Calculated properties

With CCSD(T)//ωB97X-D3(BJ), we obtain for gaseous Ni(EtCp)H (name: (ethylcyclopentadienyl)hydridonickel) (remark: not checked against measurements; an electronic state is unsure) a vertical electron affinity of 1.14 eV.

With PBE0-D3(BJ)//ωB97X-D3(BJ), we obtain for gaseous CoH(iPr-amd) (name: (N,N'-diisopropylacetamidinato)hydridocobalt) (remark: not checked against measurements; the double hybrid and the other functionals disagree) a vertical electron affinity of 0.42 eV.

With CCSD(T)//ωB97X-D3(BJ), we obtain for gaseous Ni(CO)3(OH2) (name: aquatricarbonylnickel) (remark: not checked against measurements) a vertical electron affinity of 0.27 eV, an AEA to a weakly bound anionic complex of fragments of 1.09 eV and a vertical photodetachment energy of the anion (loosely associated fragments) of 1.44 eV.

With PBE0-D3(BJ)//ωB97X-D3(BJ), we obtain for gaseous Co(vtms)(CO)2(NO) (name: dicarbonyl(nitrosyl)(vinyltrimethylsilane)cobalt) (remark: not checked against measurements; the double hybrid and the other functionals disagree) a vertical electron affinity of 0.58 eV.